AgWP₂S₆ in P2/c, monoclinic was studied in r2SCAN+rVV10, where its formation energy per atom equals -0.41 eV/atom.
Within optB88-vdW, Ba₂SrScO₆ in Fm-3m, cubic is found to have a formation energy per atom of -2.71 eV/atom.
Within AM05, Ag2ReF6 in P-3m1 (remark: doubtful: it includes the strain energy of another functional's geometry) is found to have a formation energy per atom of -1.52 eV/atom.
In₂Al₄AsPSb₄ in Cm, monoclinic was studied in PBEsol, where its formation energy per atom equals -0.12 eV/atom.
Within PBEsol, BaZnGa₂Ge in F222, orthorhombic (F222 ordering) is found to have a formation energy per atom of -0.40 eV/atom.
HgPbSTe in R3m, rhombohedral was studied in r2SCAN, where its formation energy per atom equals -0.21 eV/atom.
Within PBEsol, ScPb₂TaO₆ in I4/m, tetragonal is found to have a formation energy per atom of -2.43 eV/atom.
ordered Hg₀.₂Zn₀.₈S₀.₄Te₀.₆ in R3m, rhombohedral was studied in PBEsol, where its formation energy per atom equals -0.41 eV/atom.
Sr₂MgAl₃ in Cm, monoclinic was studied in r2SCAN, where its formation energy per atom equals -0.23 eV/atom.
InB2Al4N7 in R3m was studied in PET-MAD-S 1.6 (machine-learned potential), where its formation energy per atom equals -0.98 eV/atom.
Within HSE06, CaNi2Pd2Ga6 in Amm2 (remark: doubtful: it includes the strain energy of another functional's geometry) is found to have a formation energy per atom of -0.57 eV/atom.
ordered Mg₀.₂Hg₀.₈S₀.₈Se₀.₂ in Imm2, orthorhombic was studied in vdW-DF3-opt2, where its formation energy per atom equals -0.47 eV/atom.
Within r2SCAN+D3(BJ), HfMo₂Se₈ in P-3m1, trigonal is found to have a formation energy per atom of -0.35 eV/atom.
Within GAM, ordered AuCd₀.₅Zn₀.₅ in P4/mmm, tetragonal is found to have a formation energy per atom of -0.18 eV/atom.
Within SevenNet-0 (machine-learned potential), Cu₇Sb in Fm-3m, cubic is found to have a formation energy per atom of 0.09 eV/atom.
ScAs₃Se₄Te₂ in Cm, monoclinic was studied in LDA (remark: doubtful: it includes the strain energy of another functional's geometry), where its formation energy per atom equals -0.45 eV/atom.